Computed values

At the r²SCAN+rVV10 level, Bi₄CuLa₂ [P-4m2] shows a per-atom electron population of the occupied La(5d) states of 2.2, a per-atom electron population of the occupied La(4f) states of 0.2, an occupied La 4f band centre relative to E_F of -1.23 eV, a per-atom electron population of the occupied Cu(3d) states of 9.7, an occupied Cu 3d band centre relative to E_F of -3.14 eV and a per-atom electron population of the occupied Bi(6s) states of 1.7.

At the r²SCAN+U level, BaNiFeF7 [Cc] shows a per-atom electron population of the occupied Ba(5p) states of 6.0, a DOS-weighted average of E − E_VBM over occupied Ba 5p states of -9.73 eV, a per-atom electron population of the occupied Ni(3d) states of 8.1, a DOS-weighted average of E − E_VBM over occupied Ni 3d states of -1.56 eV, a per-atom electron population of the occupied Fe(3d) states of 5.5 and a DOS-weighted average of E − E_VBM over occupied Fe 3d states of -6.20 eV.

At the r²SCAN+rVV10 level, C18H14N2O3S [P-1] shows a per-atom electron population of the occupied C(2p) states of 2.8, a DOS-weighted average of E − E_VBM over occupied C 2p states of -5.41 eV, a per-atom electron population of the occupied H(1s) states of 0.7, a DOS-weighted average of E − E_VBM over occupied H 1s states of -6.35 eV, a per-atom electron population of the occupied O(2p) states of 4.7 and a DOS-weighted average of E − E_VBM over occupied O 2p states of -4.28 eV.

According to r²SCAN, U₃ZnK₄N₈ [R-3m] has a per-atom electron population of the occupied U(5f) states of 2.6, a DOS-weighted average of E − E_VBM over occupied U 5f states of -1.47 eV, a per-atom electron population of the occupied N(2p) states of 3.9 and a DOS-weighted average of E − E_VBM over occupied N 2p states of -1.94 eV.

According to r²SCAN, ZnRu₂NiSc₄ [R-3m] has a per-atom electron population of the occupied Zn(3d) states of 9.9 and an occupied Zn 3d band centre relative to E_F of -7.45 eV.

According to r²SCAN, ZnIr₄La₂Si₃ [P-4m2] has a per-atom electron population of the occupied La(5d) states of 2.2, an occupied La 5d band centre relative to E_F of -3.13 eV, a per-atom electron population of the occupied La(4f) states of 0.2, an occupied La 4f band centre relative to E_F of -2.23 eV, a per-atom electron population of the occupied Ir(5d) states of 8.1 and an occupied Ir 5d band centre relative to E_F of -3.16 eV.

According to r²SCAN, OsTl₂Na₂O₆ [C2/m] has a per-atom electron population of the occupied O(2p) states of 4.9 and a DOS-weighted average of E − E_VBM over occupied O 2p states of -3.31 eV.

According to r²SCAN, Hf3Zr3Co4 [Amm2] has a per-atom electron population of the occupied Hf(5d) states of 3.1, an occupied Hf 5d band centre relative to E_F of -1.92 eV, a per-atom electron population of the occupied Zr(4d) states of 3.2, an occupied Zr 4d band centre relative to E_F of -2.04 eV, a per-atom electron population of the occupied Co(3d) states of 7.9 and an occupied Co 3d band centre relative to E_F of -1.95 eV.

According to r²SCAN, PbPdTeO6 [P-31c] has a per-atom electron population of the occupied Pb(6s) states of 1.9, a DOS-weighted average of E − E_VBM over occupied Pb 6s states of -5.19 eV, a per-atom electron population of the occupied Pb(6p) states of 0.8, a DOS-weighted average of E − E_VBM over occupied Pb 6p states of -3.66 eV, a per-atom electron population of the occupied Pd(4d) states of 7.9 and a DOS-weighted average of E − E_VBM over occupied Pd 4d states of -3.81 eV.

At the r²SCAN+rVV10 level, rock salt LiI shows a per-atom electron population of the occupied I(5p) states of 5.7 and a DOS-weighted average of E − E_VBM over occupied I 5p states of -1.39 eV.

According to r²SCAN+rVV10, ThPbK₂Te₄ [P2/m] has a per-atom electron population of the occupied K(3p) states of 6.0, a DOS-weighted average of E − E_VBM over occupied K 3p states of -13.71 eV, a per-atom electron population of the occupied Pb(6s) states of 2.0, a DOS-weighted average of E − E_VBM over occupied Pb 6s states of -6.98 eV, a per-atom electron population of the occupied Pb(6p) states of 1.7 and a per-atom electron population of the occupied Th(6d) states of 2.4.

At the r²SCAN+rVV10 level, C13H13FO4 [P21] shows a per-atom electron population of the occupied C(2p) states of 2.7, a DOS-weighted average of E − E_VBM over occupied C 2p states of -4.87 eV, a per-atom electron population of the occupied H(1s) states of 0.7, a DOS-weighted average of E − E_VBM over occupied H 1s states of -5.32 eV, a per-atom electron population of the occupied O(2p) states of 4.5 and a DOS-weighted average of E − E_VBM over occupied O 2p states of -3.68 eV.

At the r²SCAN level, Ta₃Ti₂B₆ [Cmmm] shows a per-atom electron population of the occupied Ti(3d) states of 2.8, an occupied Ti 3d band centre relative to E_F of -2.01 eV, a per-atom electron population of the occupied Ta(5d) states of 3.9, an occupied Ta 5d band centre relative to E_F of -3.49 eV, a per-atom electron population of the occupied B(2p) states of 2.6 and an occupied B 2p band centre relative to E_F of -4.74 eV.

At the r²SCAN level, Bi₂In₈Ag [C2/m] shows a per-atom electron population of the occupied Ag(4d) states of 9.8, an occupied Ag 4d band centre relative to E_F of -5.17 eV, a per-atom electron population of the occupied In(5s) states of 1.4, an occupied In 5s band centre relative to E_F of -4.69 eV, a per-atom electron population of the occupied In(5p) states of 1.7 and an occupied In 5p band centre relative to E_F of -3.36 eV.

At the r²SCAN level, K₅SbO₅ [C2] shows a per-atom electron population of the occupied O(2p) states of 5.2 and a DOS-weighted average of E − E_VBM over occupied O 2p states of -1.40 eV.

According to r²SCAN+rVV10, C12H8Cl4N2 [C2/c] has a per-atom electron population of the occupied C(2p) states of 2.7, a DOS-weighted average of E − E_VBM over occupied C 2p states of -5.81 eV, a per-atom electron population of the occupied H(1s) states of 0.6, a DOS-weighted average of E − E_VBM over occupied H 1s states of -7.36 eV, a per-atom electron population of the occupied N(2p) states of 4.1 and a DOS-weighted average of E − E_VBM over occupied N 2p states of -6.15 eV.

At the r²SCAN level, ordered Hg₀.₈Cd₀.₂F₂ [I4/m] shows a per-atom electron population of the occupied Hg(5d) states of 9.9, a DOS-weighted average of E − E_VBM over occupied Hg 5d states of -3.23 eV, a per-atom electron population of the occupied Cd(4d) states of 10, a DOS-weighted average of E − E_VBM over occupied Cd 4d states of -5.01 eV, a per-atom electron population of the occupied F(2p) states of 5.7 and a DOS-weighted average of E − E_VBM over occupied F 2p states of -2.08 eV.

According to r²SCAN, Na2ZrSe3 [C2/m] has a per-atom electron population of the occupied Zr(4d) states of 2.6, a per-atom electron population of the occupied Se(4p) states of 4.9 and a DOS-weighted average of E − E_VBM over occupied Se 4p states of -1.87 eV.

According to r²SCAN, RbTl3(SeO4)2 [P-3m1] has a per-atom electron population of the occupied Se(4p) states of 1.4, a DOS-weighted average of E − E_VBM over occupied Se 4p states of -5.38 eV, a per-atom electron population of the occupied O(2p) states of 4.9 and a DOS-weighted average of E − E_VBM over occupied O 2p states of -2.29 eV.

At the r²SCAN+rVV10 level, Ca₄AsS₂Br [I4/mmm] shows a per-atom electron population of the occupied As(4s) states of 1.7, a DOS-weighted average of E − E_VBM over occupied As 4s states of -8.97 eV, a per-atom electron population of the occupied As(4p) states of 5.1, a DOS-weighted average of E − E_VBM over occupied As 4p states of -0.66 eV, a per-atom electron population of the occupied S(3p) states of 5.4 and a DOS-weighted average of E − E_VBM over occupied S 3p states of -2.37 eV.

At the r²SCAN+U level, FeAcTeO₆ [P-31c] shows a per-atom electron population of the occupied Fe(3d) states of 5.6, a DOS-weighted average of E − E_VBM over occupied Fe 3d states of -5.54 eV, a per-atom electron population of the occupied Ac(6d) states of 0.9, a DOS-weighted average of E − E_VBM over occupied Ac 6d states of -3.09 eV, a per-atom electron population of the occupied Ac(5f) states of 0.4 and a DOS-weighted average of E − E_VBM over occupied Ac 5f states of -2.46 eV.

According to r²SCAN, GaIn₅Ca₆ [Cmmm] has a per-atom electron population of the occupied In(5s) states of 1.6, an occupied In 5s band centre relative to E_F of -5.31 eV, a per-atom electron population of the occupied In(5p) states of 2.7, an occupied In 5p band centre relative to E_F of -1.60 eV, a per-atom electron population of the occupied Ga(4s) states of 1.6 and an occupied Ga 4s band centre relative to E_F of -5.82 eV.

According to r²SCAN, ZrTi2Ni2Pd2As4 [Pm] has a per-atom electron population of the occupied Zr(4d) states of 3.2, an occupied Zr 4d band centre relative to E_F of -3.01 eV, a per-atom electron population of the occupied Ti(3d) states of 2.9, an occupied Ti 3d band centre relative to E_F of -2.23 eV, a per-atom electron population of the occupied Ni(3d) states of 8.9 and an occupied Ni 3d band centre relative to E_F of -2.26 eV.

At the r²SCAN level, Al₉Ag₆La₂ [P6/mmm] shows a per-atom electron population of the occupied La(5d) states of 2.3, an occupied La 5d band centre relative to E_F of -2.36 eV, a per-atom electron population of the occupied La(4f) states of 0.1, an occupied La 4f band centre relative to E_F of -1.97 eV, a per-atom electron population of the occupied Ag(4d) states of 9.7 and an occupied Ag 4d band centre relative to E_F of -5.75 eV.